Within PBEsol, zirconium incorporated on the tungsten sublattice (site 1 of 2) in TiTaW₂Co₁₂ (Amm2) (1 in 4) is found to have a density of states within about 0.4 eV of the Fermi level of 1.072 states/eV per atom. Tantalum incorporated on the niobium sublattice in HfNbTe₄ (P3̄m1) (1 in 4) was studied in r2SCAN, where its density of states within about 0.4 eV of the Fermi level equals 0.431 states/eV per atom. Sb substituting for Si (site 5 of 10) in Si5C (Cm) (10% Sb) was studied in r2SCAN, where its density of states within about 0.4 eV of the Fermi level equals 0.193 states/eV per atom. Within LDA (VWN), B2 TiCo is found to have a density of states within about 0.4 eV of the Fermi level of 1.337 states/eV per atom, a spin polarisation near the Fermi level of 2.34 % and a largest spin moment on one atom of 0.301 μB. Within r2SCAN, Co substituting for Fe (next to 4 Al and 10 Fe) in Fe3Al (P4/mmm) (1 in 24) is found to have a density of states within about 0.4 eV of the Fermi level of 0.531 states/eV per atom, a spin polarisation near the Fermi level of -35.05 %, a net spin moment of the cell of 58.32 μB and a largest spin moment on one atom of 2.802 μB. Neutral antimony on the arsenic site in ordered ScAs₀.₂₅Sb₀.₇₅ (Cmmm) (32-atom cell) was studied in r2SCAN, where its density of states within about 0.4 eV of the Fermi level equals 0.165 states/eV per atom. A neutral lanthanum monovacancy in La₂RhNi₈Al (Cmmm) (36-atom cell) was studied in r2SCAN+rVV10, where its density of states within about 0.4 eV of the Fermi level equals 1.083 states/eV per atom. Cd substituting for Zn (site 1 of 2) in MgTiRh4Zn2 (P4/mmm) (1 in 8) was studied in vdW-DF2, where its density of states within about 0.4 eV of the Fermi level equals 0.425 states/eV per atom. Neutral interstitial sulfur in NbWMoS₆ (P3m1) (36-atom cell) was studied in r2SCAN+SOC (remark: doubtful: the cell, or its vacuum, may be too small for this result), where its density of states within about 0.4 eV of the Fermi level equals 0.287 states/eV per atom. Within BEEF-vdW, a neutral Mg interstitial in Ca2MgNi4Sb3 (P-4m2) (30-atom cell) is found to have a density of states within about 0.4 eV of the Fermi level of 0.465 states/eV per atom. Tungsten incorporated on the niobium sublattice in YNb₂Pd₉ (P4/mmm) (1 in 8) was studied in r2SCAN, where its density of states within about 0.4 eV of the Fermi level equals 0.873 states/eV per atom. Within r2SCAN+SOC, arsenic incorporated on the silicon sublattice in Ca₂Ir₃Si (R3̄m) (1 in 4) is found to have a density of states within about 0.4 eV of the Fermi level of 0.626 states/eV per atom.